First-principles data

| Crystal | Symmetry | System | Method | Remark | Result |
|---|---|---|---|---|---|
| a-HfO2 on monolayer WS2 | - | O atom (bonded to 3 Hf at 1.98 to 2.20 Å; 2.4 Å from the defect's centre; 2.6 Å into the amorphous HfO2 from the interface) at an O dangling bond (backed by three Hf) (charge -1; 1.6 Å into the amorphous HfO2 from the interface) in a stack | PBEsol ΔSCF on HSE06+D3(BJ) geometries | atoms' shifts narrowly missed their lab check; one small model of the interface | O 1s core-level shift with respect to the mean binding energy in the interior of a-HfO2 without the defect -0.60 eV; oxygen 1s chemical shift excluding final-state screening, referred to the average photoemission line inside the amorphous HfO2 film without the defect -0.62 eV; ΔBE(O 1s), final-state component, w.r.t. avg. BE inside defect-free a-HfO2 0.02 eV |
| Ar at the Σ19 (116)[1-10] STGB in bcc Mo | - | one solute atom per 0.61 nm² | DFT-PBEsol | only its sign in r2SCAN was checked against measurements | Rice-Wang change in work of separation per solute atom, solute left in its as-cleaved position (negative if embrittling) -4.00 eV |
| ferroelectric orthorhombic HfO2 | - | Sc–Si complex (Sc_Hf–Si_Hf), charge -2, spin 1/2, about C1 symmetry, nucleus: Hf with 7 O at 2.09 to 2.23 Å, 3.32 Å from the atom with the most spin | r2SCAN on HSE06 geometries | the electron may be partly the host's own; the isotropic part lacks core polarization | ¹⁷⁷Hf isotropic hyperfine parameter a_iso 7.76 MHz; dipolar ¹⁷⁷Hf hyperfine coupling constant T (A∥ = a_iso + 2T) 0.59 MHz |
| 2×1-reconstructed Si0.5Ge0.5(100) surface, one Cl per dimer atom | - | etch step (*Si)GeCl3 + Cl(g) → *Si• + GeCl4(g) (Cl• breaking the last Ge-Si back bond, from the Ge side; once the site has reacted with 2 Cl2), at a site where one Ge atom starts bonded to Cl at 2.17, Cl at 2.17, Cl at 2.17, Si at 2.52 Å, 1.22 nm² cell | HSE06-D3(BJ)//r2SCAN+rVV10 | this method missed its lab check on barriers; includes the strain of a crowded layer; one random arrangement of the alloy; semilocal DFT tends to lower or remove radicals' barriers | barrier height measured from the adsorbed state 0.46 eV; overall activation barrier including product desorption (maximum energy increase from any state to a subsequent one) 0.46 eV |
| SiH4* dissociation into SiH3* and H* on Si-terminated Mo3Si(110) with 17.7 preadsorbed F atoms per nm² | - | 1.35 nm² cell | r2SCAN+rVV10//rev-vdW-DF2 | the same calculation in rev-vdW-DF2 missed its lab check on clean surfaces' barriers; the barrier may be too high, as the path starts above the reactants' lowest state; the surface itself rearranges; the layer rearranges into a higher form than its reference, and a lower one may exist; it binds differently on the clean surface | coverage-induced shift of the transition-state energy from its clean-surface value, both relative to the gas phase 3.45 eV |
| wurtzite AlN | P63mc | B on Al's site next to Ca on Al's site, in its lowest form at each charge | DFT (r2SCAN) | not checked against measurements | donor level (+1/0) above Ev 0.08 eV; pressure coefficient of ε(+1/0) − EV 0 meV/GPa; pressure dependence of the (+1/0) level depth below EC, d(EC − ET)/dP 42 meV/GPa |
| amorphous In-Ga-Zn-O (In:Ga:Zn = 1:2:1) | - | O atom (neighbours Ga at 1.81 Å (which has 4 O), Zn at 2.01 Å (4 O), Zn at 2.06 Å (5 O), In at 2.24 Å (7 O)), defect-free, quenched sample 5, 1 eV broadening, energy scale calibrated to ZnO's measured peak | r2SCAN with a full core hole | such values missed their lab check; a learned potential made the glass | oxygen K-edge XAS onset (0.25 Mb cross-section threshold) 532.26 eV; O K-edge XAS centroid (528–548 eV) 538.82 eV; location of the 1st of 3 maxima in the O K-edge absorption cross-section 533.4 eV; energy position of oxygen K-edge XANES peak 2 of 3 536.1 eV; oxygen K-edge NEXAFS peak position (3rd peak out of 3) 539.6 eV |
| fluorinated (10-10) facet of wurtzite-phase ZnO carrying 11.9 F per square nanometre | - | ligand transfer F* + B(NMe2)3 → NMe2* + BF(NMe2)2, which hands NMe2 to a top Zn atom (originally bonded to 4 F and 1 O), 1.34 nm² cell | r2SCAN+rVV10 | a structure isn't fully relaxed; its electronic state is in doubt; other bonds change too; the surface is metastable, as it has a lower form | change in zero-point energy from the adsorbed state to the transition state 0.00 eV; change in zero-point energy from the separated reactants to the transition state -0.03 eV |